formula; space group; case; theory; remark; equilibrium activation energy of diffusion by Nb vacancies, from its most stable site (Nb-rich) [eV]; equilibrium activation energy of diffusion by Nb vacancies, from its most stable site (N-rich) [eV]
niobium subnitride; P-31m; Cr impurity, element-rich limits at μi = μi(pure element) or where a vacancy formation energy reaches zero, other compounds neglected; PBEsol on r2SCAN geometries; the same calculation in r2SCAN missed its lab check; 6.05; 4.44
Nb4N3; I4/mmm; Cr impurity, element-rich limits at μi = μi(pure element) or where a vacancy formation energy reaches zero, other compounds neglected; optB86b-vdW on r2SCAN geometries; the same calculation in r2SCAN missed its lab check; 5.05; 3.04